Simulation summary

With PET-MAD (a learned potential), we obtain for a Σ3 (110) twist boundary in molybdenum with interstitial carbon at position 1 a per-defect segregation energy of -0.599 eV and a GB expansion e_GB of 0.217 angstrom.
Calculations on B hop at Si(001)/SiO₂ (interface model B, ε = +5.0%, path Ge→O→C, Ge in place of Si²⁺, C in place of Si³⁺, across site 19, θ(Si-O-Si) = 148°) with HSE06 (VASP, on relaxed structures) yield a formation energy with respect to the atom in crystalline silicon of 1.57 eV and an energy difference for the hop (final minus initial) of -1.38 eV.
With PET-MAD (a learned potential), we obtain for the O/Rh(1 ML)/Ir/Rh(111) system subjected to -3.5% strain an oxygen adsorption energy (θ = 1/4 ML) of -2.69 eV, a ΔE_ads(O, 1/4 → 1/2 ML) of -2.29 eV, an E_ads(O) from 1/2 to 1 ML of -0.782 eV and a perpendicular O vibrational frequency at 1/4 ML of 532 cm⁻¹.
Calculations on the S-doped a-Ti₀.₅₀Si₀.₅₀/Si contact (wide sample 9, dopant on Si site 8 in the film, next to 5 Ti + 3 Si) with r2SCAN (VASP, relaxed) yield a segregation energy relative to the bulk of -2.14 eV, a ΔSBH for electrons of 0.00982 eV and a ΔV (doped − undoped) of 8.22 Å³.
With PET-MAD (a learned potential), we obtain for As hopping along Si²⁺-CH2(for O)-Si⁴⁺ at a Si(001)/SiO2 interface, model A (across 21: Si-O-Si 148°) an energy difference for the hop (final minus initial) of 0.196 eV and a diffusion barrier of 1.51 eV.
With PET-MAD (a learned potential), we obtain for F hopping along Ge(for Si³⁺)-O-Si³⁺ at a Si(110)/SiO2 interface, model D (across 13: Si-O-Si 137°) a formation energy with respect to the atom in crystalline silicon of -0.404 eV and a diffusion barrier of 1.18 eV.
Calculations on a Σ = 19 (331) grain boundary in Rh with P inserted into cavity 1 with PET-MAD (a learned potential) yield a per-defect segregation energy of -1.81 eV, a GB energy of -0.626 J/m^2 and a GB expansion e_GB of 0.752 angstrom.
Calculations on C for Ge in plane 1 (site 4, with 1 Ni and 3 Ge as neighbours) at a contact of amorphous Ni0.50Ge0.50 on Ge, sample 1 with PET-MAD (a learned potential, unrelaxed) yield a segregation energy relative to the bulk of 0.64 eV.
Calculations on the S-doped Ru (11-21) GB (substitutional, loose site) with r²SCAN yield a per-defect segregation energy of -1.96 eV, a GB energy of -0.477 J/m^2, a GB expansion e_GB of 0.631 angstrom and a specific resistance of 0.8413 fΩ m².
With r2SCAN (VASP), we obtain for the oxygen left on a one-atom-thick platinum overlayer on the (111) face of iridium by an exposure of 1000 L to O₂ at 400 K a chemisorption energy of the last oxygen atoms added of -0.727 eV and an average adsorption energy E_ads per oxygen adatom of -0.66 eV.
With PET-MAD (a learned potential), we obtain for a (21-30) grain boundary in Ru with F in hole 1 a per-defect segregation energy of -1.98 eV, a GB energy of 0.469 J/m^2 and a GB expansion e_GB of 0.517 angstrom.
With r²SCAN, we obtain for substitutional As on Si site 3 of plane 5, with 4 Si nearest neighbors, in wide sample 2 of an amorphous Ti₀.₅₀Si₀.₅₀ contact to Si a ΔV (doped − undoped) of -1.26 Å³, an energy left over after taking out the dopant atom of 0.00026 eV and a magnitude of the residual volume change after removing the dopant of 0.30 Å³.
Calculations on a Σ11(332) grain boundary in W with O in hole 3 and H for its roomy atom with r²SCAN yield a per-defect segregation energy of -1.57 eV, a GB energy of 0.416 J/m^2, a GB expansion e_GB of 1.12 angstrom and a specific resistance of 2.091 fΩ m².
Calculations on sample 4 of Si₀.₅Ge₀.₅ contacted by amorphous Ti₀.₅₀(Si,Ge)0.50 with the Si atom at site 1 of plane 2 (adjacent to 3 Ge and 1 Si) replaced by B with r²SCAN yield a ΔV (doped − undoped) of -10.6 Å³, an energy left over after taking out the dopant atom of 0.00090 eV and a magnitude of the residual volume change after removing the dopant of 0.37 Å³.
Calculations on oxygen on +8%-strained Re_ML/Ir/Pd(111) with PET-MAD (a learned potential) yield an oxygen adsorption energy (θ = 1/4 ML) of -5.38 eV, a ΔE_ads(O, 1/4 → 1/2 ML) of -4.99 eV, an E_ads(O) from 1/2 to 1 ML of -2.83 eV and a perpendicular O vibrational frequency at 1/4 ML of 416 cm⁻¹.
Calculations on a (21-30) grain boundary in Ru with C in hole 1, in a 2-fold cell with r²SCAN yield a per-defect segregation energy of -1.37 eV, a GB energy of 1.51 J/m^2, a GB expansion e_GB of 0.349 angstrom and a specific resistance of 0.6531 fΩ m².
With PET-MAD (a learned potential), we obtain for O hopping along O-Si⁴⁺-CH2(for O) in amorphous SiO2, model E (around 31: Si-O-Si 120° and 120°) a formation energy with respect to the atom in crystalline silicon of 4.27 eV and a diffusion barrier of 1.93 eV.
Calculations on oxygen on Al(111) at -3% strain with r2SCAN (VASP, four layers) yield an oxygen adsorption energy (θ = 1/4 ML) of -4.52 eV, a ΔE_ads(O, 1/4 → 1/2 ML) of -4.66 eV, an E_ads(O) from 1/2 to 1 ML of -5.08 eV and a perpendicular O vibrational frequency at 1/4 ML of 410 cm⁻¹.
Calculations on a (31-40) grain boundary in Ru with its tight atom taken out with PET-MAD (a learned potential) yield a per-defect segregation energy of -1.38 eV, a GB energy of 1.89 J/m^2 and a GB expansion e_GB of 0.319 angstrom.
Calculations on the S-doped a-Ti₀.₅₀(Si,Ge)0.50/Si₀.₅Ge₀.₅ contact (wide-cell sample 3, dopant on Ge site 8 in plane 5, with 1 Ge and 3 Si neighbors) with r2SCAN (VASP, relaxed) yield a segregation energy relative to the bulk of -0.588 eV, a ΔSBH for electrons of -0.523 eV and a ΔV (doped − undoped) of 2.63 Å³.
With PET-MAD (a learned potential), we obtain for P hopping along O-Si⁴⁺-O at a Si(110)/SiO2 interface, model C (around 13: Si-O-Si 136° and 154°) a formation energy with respect to the atom in crystalline silicon of 5.45 eV and an energy difference for the hop (final minus initial) of -1.78 eV.
With LDA (SIESTA, on a learned potential's structure, single-ζ), we obtain for a Σ3 twist (110) grain boundary in Cu, second form, with its tight atom taken out a specific resistance of 0.2366 fΩ m².
With r2SCAN (Psi4), we obtain for the σ-bond insertion of SiHI into H₃Si–F a complex binding energy of 16.64 kJ/mol and an E(TS) − E(separated reactants) for insertion of 8.76 kJ/mol.
With r2SCAN (VASP, relaxed), we obtain for the indium dopant replacing germanium at film site 7, next to 7 Ti and 1 Ge atoms, in sample 1 of an amorphous Ti₀.₅₀Ge₀.₅₀ contact to germanium a segregation energy relative to the bulk of 0.154 eV, a ΔSBH for electrons of 0.0173 eV and a ΔV (doped − undoped) of 9.72 Å³.
Calculations on a Σ3(112) grain boundary in Cu with Si in hole 1 with r2SCAN (our DFT code, relaxing) yield a per-defect segregation energy of 0.12 eV, a GB energy of 0.796 J/m^2, a GB expansion e_GB of 0.915 angstrom and a specific resistance of 0.3362 fΩ m².
With r2SCAN (VASP, on a learned potential's structure), we obtain for sulfur diffusion via the O–Si⁴⁺–O path around site 22 (∠Si–O–Si = 150° and 152°) in Si(001)/SiO₂ interface model B a formation energy with respect to the atom in crystalline silicon of 1.77 eV and a diffusion barrier of 0.63 eV.
With r²SCAN, we obtain for a (20-21) Ru GB with O solute in interstitial void 2 a per-defect segregation energy of -1.03 eV, a GB energy of 0.323 J/m^2, a GB expansion e_GB of 0.340 angstrom and a specific resistance of 0.6208 fΩ m².
With r²SCAN, we obtain for sample 2 of Si₀.₅Ge₀.₅ contacted by amorphous Ti₀.₅₀(Si,Ge)0.50 with the Si atom at site 1 of plane 4 (adjacent to 1 Ge and 3 Si) replaced by As a ΔV (doped − undoped) of 4.74 Å³, an energy left over after taking out the dopant atom of 0.00038 eV and a magnitude of the residual volume change after removing the dopant of 0.18 Å³.
Calculations on atomic oxygen on the Mo monolayer supported on Pt(111) at a strain of +5% with BEEF-vdW (VASP) yield an oxygen adsorption energy (θ = 1/4 ML) of -4.44 eV, a ΔE_ads(O, 1/4 → 1/2 ML) of -4.33 eV, an E_ads(O) from 1/2 to 1 ML of -3.71 eV, a Δφ(θ = 1/4 ML) of -0.19 eV and a perpendicular O vibrational frequency at 1/4 ML of 460 cm⁻¹.
Calculations on the Se-doped a-Ti₀.₅₀(Si,Ge)0.50/Si₀.₅Ge₀.₅ contact (sample 2, dopant on Ge site 2 in plane 1, next to 3 Ti, 2 Ge and 1 Si) with r2SCAN (VASP, relaxed) yield a segregation energy relative to the bulk of -2.50 eV, a ΔSBH for electrons of 0.0276 eV and a ΔV (doped − undoped) of 3.62 Å³.
With PET-MAD (a learned potential), we obtain for O/Pd(1 ML)/Pt(111) an oxygen adsorption energy (θ = 1/4 ML) of -2.36 eV, a ΔE_ads(O, 1/4 → 1/2 ML) of -1.67 eV, an E_ads(O) from 1/2 to 1 ML of -0.3 eV and a perpendicular O vibrational frequency at 1/4 ML of 474 cm⁻¹.
With kinetic Monte Carlo on BEEF-vdW (Quantum ESPRESSO, lattice side: 16, runs: 6), we obtain for O-covered Rh(111) prepared by dosing 6 L of O₂ at 450 K an O coverage of 0.40 ML.